Calculated properties

C$_{13}$H$_{10}$BrN$_3$O$_2$ (P-1)
functional: r2SCAN+rVV10
hull distance: 290 meV atom⁻¹
atomization energy per atom: 5.12 eV/atom
volumetric mass density: 1.81 g/cm3

Y$_3$Ir$_7$Ga$_2$ (R-3m), 193Ir Mössbauer resonance
functional: r2SCAN meta-GGA
mean isomer shift δ with respect to metallic iridium: 0.67 mm/s

Au$_6$Sn$_2$Ge (C2/m)
functional: r2SCAN meta-GGA
5d-projected electron count per Au site in the occupied bands: 9.7
E$_F$-referenced center of mass of the occupied Au 5d partial DOS: -4.61 eV
5s-projected electron count per Sn site in the occupied bands: 1.7
E$_F$-referenced center of mass of the occupied Sn 5s partial DOS: -7.18 eV
5p-projected electron count per Sn site in the occupied bands: 2.6
E$_F$-referenced center of mass of the occupied Sn 5p partial DOS: -3.81 eV

CoClF2 (P-1)
functional: HSE06 hybrid DFT
largest sphere-integrated Co moment magnitude: 2.65 Bohr magnetons

TaVMo$_2$ (P4/mmm)
functional: r2SCAN meta-GGA
plasma frequency ω$_p$: 7.74 eV
√⟨v_F²⟩: 7.68 ×10⁵ m/s
interconnect figure of merit ρλ: 6.78 ×10⁻¹⁶ Ω m²
lowest free-carrier plasma energy: 7.68 eV
ω$_p$,max: 7.88 eV
resistivity scaling figure of merit ρλ for the best axis: 6.75 ×10⁻¹⁶ Ω m²

Sc$_8$PdGa$_2$ (C2/m)
functional: r2SCAN meta-GGA
heat of formation: -0.40 eV/atom

CsSrVF$_6$ (Imma)
functional: r2SCAN+U
hull distance: 18 meV atom⁻¹
volumetric mass density: 4.03 g/cm3

Cm$_4$TiO$_4$Se$_4$ (C2/m)
functional: r2SCAN meta-GGA
electron density-of-states effective mass: 2.1 m_e
N$_C$ (300 K): 7.7e+19 per cm³
energy separation to the next conduction band of the same spin: 0.72 eV
hole eff. mass: 1.0 m_e
m$_{dh}$*: 1.8 m_e
valence band effective density of states N$_v$ at 300 K: 6.1e+19 per cm³

RbMnPaSe$_4$ (P2$_1$/m)
functional: r2SCAN+rVV10
hull distance: 64 meV atom⁻¹
atomization energy per atom: 4.48 eV/atom
volumetric mass density: 5.69 g/cm3
DFT+SOC formation energy: -1.352 eV/atom

Y$_3$RhPt$_2$InSn$_2$ (Amm2)
functional: r2SCAN meta-GGA
5p-projected electron count per Sn site in the occupied bands: 2.8
E$_F$-referenced center of mass of the occupied Sn 5p partial DOS: -2.97 eV

LaYCu2 (Amm2)
functional: r2SCAN meta-GGA
reflectance (λ = 450 nm): 45 %
reflectance (λ = 550 nm): 52 %
reflectance (λ = 633 nm): 61 %
reflectance (λ = 650 nm): 62 %

Ag$_3$Pd$_3$Te$_8$ (R-3m)
functional: r2SCAN+rVV10
CIELAB lightness: 77
color coordinate a*: -1
colour coordinate b*: 0.00
chroma C*: 1

C$_{16}$H$_{10}$O$_2$S (P-1)
functional: r2SCAN+rVV10
shortest C–H bond length: 1.08 angstrom
shortest C–O bond length: 1.22 angstrom
first-neighbor distance r(C–C): 1.37 angstrom
shortest C–S bond length: 1.74 angstrom

YFeO$_4$ (I4$_1$/amd)
functional: r2SCAN+U
site-projected magnetic moment of Fe: 2.40 Bohr magnetons
site-projected magnetic moment of O: 0.05 Bohr magnetons

CaRu$_2$As$_2$ (I4/mmm)
functional: r2SCAN meta-GGA
reflectance (λ = 450 nm): 45 %
reflectance (λ = 550 nm): 46 %
reflectance (λ = 633 nm): 47 %
reflectance (λ = 650 nm): 47 %

SrNiPt (P63/mmc)
functional: r2SCAN meta-GGA
remark: metallic, and in good metals electrons carry most of the heat
B/G: 2.17
compressional wave velocity: 3.94 km/s
transverse acoustic velocity: 2.11 km/s
mean sound velocity v$_m$: 2.35 km/s
Θ$_D$: 251 K
minimum lattice thermal conductivity κ$_{min}$: 0.58 W/(m K)

Ca(SH)Cl (C2/m)
functional: r2SCAN+rVV10
hole mass along the b-axis: 0.83 m_e
m$_h$ at 13° to [001]: 28 m_e

SrLaBi2S6 (P21/c)
functional: r2SCAN shifted to the HSE06 gap + spin-orbit coupling
n$_∞$: 3.10
high-frequency dielectric constant: 9.58
real refractive index (589 nm): 3.67
optical birefringence (λ → ∞): 0.364
optical birefringence at 589 nm: 0.648
direct-transition absorption onset at α = 1 × 10⁴ cm⁻¹: 1.57 eV

Bi$_3$InSn$_2$Se$_8$ (C2/m)
functional: r2SCAN+rVV10
mean Bi Bader volume: 23.8 Å3
mean In Bader volume: 17.4 Å3
mean Sn Bader volume: 25.8 Å3
mean Se Bader volume: 31.9 Å3

MgScCrS$_4$ (Imma)
functional: r2SCAN meta-GGA
3d-projected electron count per Sc site in the occupied bands: 1.6
3d-projected electron count per Cr site in the occupied bands: 4.6
barycentre of the filled part of the Cr 3d band referenced to the valence band edge E$_v$: -1.84 eV
3p-projected electron count per S site in the occupied bands: 4.9
barycentre of the filled part of the S 3p band referenced to the valence band edge E$_v$: -2.30 eV

La$_2$SiTe (R-3m)
functional: r2SCAN+rVV10
cell volume per atom: 32.4 A^3/atom

Ba$_2$Rh$_2$SnSi (P4mm)
functional: r2SCAN+rVV10
cell volume per atom: 29.5 A^3/atom

TiCoPtCu (Pmmm)
functional: r2SCAN meta-GGA
ε″ (interband, 3 eV): 22
ε″ (interband, 5 eV): 7.6

PtInAl (Pnma)
functional: r2SCAN meta-GGA
plasma frequency ω$_p$: 5.36 eV
√⟨v_F²⟩: 7.65 ×10⁵ m/s
interconnect figure of merit ρλ: 14.4 ×10⁻¹⁶ Ω m²
lowest free-carrier plasma energy: 4.71 eV
ω$_p$,max: 6.05 eV
resistivity scaling figure of merit ρλ for the best axis: 12.0 ×10⁻¹⁶ Ω m²